DFT results

With DFT (LDA), we obtain for silicon-doped ZrO2, monoclinic P21/c polymorph, 6.25% cation-site doping (clamped to the polar phase's (001) plane at -2% biaxial strain, in its own lowest orientation, one quasi-random Zr30Si2O64 cell) (remark: not checked against measurements; the monoclinic phase is strongly distorted) a mean static permittivity (at fixed strain) of 19.2, a static permittivity normal to the film (at fixed strain, with its long axis along the film's normal and its twofold axis in the film's plane) of 17.4, a mean optical permittivity of 5.20, a lowest principal static permittivity (at fixed strain) of 17.1, a middle principal static permittivity (at fixed strain) of 18.4 and a highest principal static permittivity (at fixed strain) of 22.1.
With DFT-PBEsol, we obtain for polar orthorhombic (Pca21) Hf0.5Zr0.5O2 with Sc on 12.5% of the cation sites and compensating vacancies on 3.12% of the O sites ((111) film at 0% biaxial strain, one quasi-random Hf14Zr14Sc4O62 cell) (remark: not checked against measurements) a mean static permittivity (at fixed strain) of 29.0, a static permittivity normal to the film (at fixed strain) of 28.2, a mean optical permittivity of 5.23, a static permittivity along the long axis a (at fixed strain) of 21.5, a static permittivity along b (at fixed strain) of 26.8 and a static permittivity along the polar axis c (at fixed strain) of 38.7.
Calculations on germanium-doped tetragonal-phase Hf0.5Zr0.5O2 (P42/nmc), doping level 6.25% of cation sites (clamped to the polar phase's (111) plane at -3% biaxial strain, in its own lowest orientation, one quasi-random Hf15Zr15Ge2O64 cell) with DFT-r2SCAN (remark: the same calculation in r2SCAN+rVV10 missed its lab check; the tetragonal cell is distorted, and is tetragonal only on average) yield a mean static permittivity (at fixed strain) of 28.2, a static permittivity normal to the film (at fixed strain, with its fourfold axis at about 55° to the film's normal) of 24.9, a lowest principal static permittivity (at fixed strain) of 17.1, a middle principal static permittivity (at fixed strain) of 29.8 and a highest principal static permittivity (at fixed strain) of 37.7.
With DFT (LDA), we obtain for rutile TiO2 with 3 substitutional Ga_Ti and 1 interstitial Ga in 12 formula units (lowest arrangement found, stress-free, space group P1, the ideal rutile cell's axes a ≤ b, single domain at 0 K and fixed strain) (remark: the same calculation in r2SCAN+rVV10 missed its lab check; the rutile cell can't hold a distortion that may lower it; undoped rutile TiO2 comes out much too soft) a mean static permittivity of 64.0, a static permittivity along a of 56.2, a static permittivity along b of 59.4 and a static permittivity along c of 76.5.
With DFT-PBEsol, we obtain for 50 cation% Zr-substituted m-phase HfO2 (P21/c) with sequential dopant filling of contiguous cation layers stacked along the a direction of the polar phase (stress-free, Hf16Zr16O64 cell) a mean static permittivity (at fixed strain) of 19.4, a lowest principal static permittivity (at fixed strain) of 15.9, a middle principal static permittivity (at fixed strain) of 20.1 and a highest principal static permittivity (at fixed strain) of 22.2.
Calculations on tetragonal (P42/nmc) Hf0.5Zr0.5O2 with Ge on 3.12% of the cation sites and Ti on 3.12% of the cation sites (stress-free, one quasi-random Hf15Zr15GeTiO64 cell) with DFT (LDA) (remark: the same calculation in r2SCAN+rVV10 missed its lab check; the cell is held, and may deform if free) yield a mean static permittivity (at fixed strain) of 42.7, a lowest principal static permittivity (at fixed strain) of 21.0, a middle principal static permittivity (at fixed strain) of 51.1 and a highest principal static permittivity (at fixed strain) of 56.1.
With r2SCAN+rVV10 with PBEsol's Born charges and ε∞, we obtain for a rutile TiO2/GeO2 (110) superlattice (2 and 1 cation planes in turn, stress-free, space group Cmmm, the ideal rutile cell's axes a ≤ b, single domain at 0 K and fixed strain) (remark: this method missed its lab check; undoped rutile TiO2 comes out much too soft) a mean static permittivity of 95.0, a static permittivity normal to the layers of 37.8, a static permittivity along a of 55.8, a static permittivity along b of 55.8 and a static permittivity along c of 174.
Calculations on m-phase ZrO2 (P21/c), Si dopant at 6.25% of cation sites, non-charge-compensated O vacancies at 1.56% of O sites (stress-free, one quasi-random Zr30Si2O63 cell) with r2SCAN+rVV10 (remark: not checked against measurements) yield a mean static permittivity (at fixed strain) of 19.2, a mean optical permittivity of 4.87, a lowest principal static permittivity (at fixed strain) of 16.4, a middle principal static permittivity (at fixed strain) of 19.6 and a highest principal static permittivity (at fixed strain) of 21.7.
Calculations on polar o-ZrO2 with 6.25% of the cations replaced by Al and 1.56% of the O sites left vacant as compensation ((111) film at 0% biaxial strain, one quasi-random Zr30Al2O63 cell) with r2SCAN+rVV10 (remark: not checked against measurements) yield a mean static permittivity (at fixed strain) of 29.2, a static permittivity normal to the film (at fixed strain) of 30.7, a mean optical permittivity of 4.94, a static permittivity along the long axis a (at fixed strain) of 20.9, a static permittivity along b (at fixed strain) of 28.2 and a static permittivity along the polar axis c (at fixed strain) of 38.7.
Calculations on the Ba3Ti2O7 member of the Ruddlesden-Popper homologous series ((001) film at 0% biaxial strain, space group Fmm2, the ideal Ruddlesden-Popper cell's axes a ≤ b, single domain at 0 K and fixed strain) with r2SCAN+rVV10 with PBEsol's Born charges and ε∞ (remark: this method missed its lab check; functionals disagree on how polar it is; the cell is polar, so this may be a frozen ferroelectric's response) yield a mean static permittivity of 48.0, a static permittivity normal to the film of 27.6, a static permittivity along a of 58.2, a static permittivity along b of 58.2 and a static permittivity along c of 27.6.
With r2SCAN+rVV10, we obtain for ZrO2 with the monoclinic P21/c crystal structure (clamped to the polar phase's (111) plane at 0% biaxial strain, in its own lowest orientation) (remark: not checked against measurements; the monoclinic phase is strongly distorted) a mean static permittivity (at fixed strain) of 26.5, a static permittivity normal to the film (at fixed strain, with its long axis at about 55° to the film's normal, its twofold axis at about 55° to the film's normal and the normal within its acute angle) of 22.9, a mean optical permittivity of 4.87, a lowest principal static permittivity (at fixed strain) of 17.0, a middle principal static permittivity (at fixed strain) of 24.8 and a highest principal static permittivity (at fixed strain) of 37.6.
With r2SCAN+rVV10 with PBEsol's Born charges and ε∞, we obtain for anatase-type TiO2 doped with 1 Ti-site Ca and 2 O-site F per 16 formula units (lowest arrangement found, stress-free, space group P-4m2, the ideal anatase cell's axes a ≤ b, single domain at 0 K and fixed strain) (remark: this method missed its lab check) a mean static permittivity of 40.5, a static permittivity along a of 48.5, a static permittivity along b of 48.5 and a static permittivity along c of 24.6.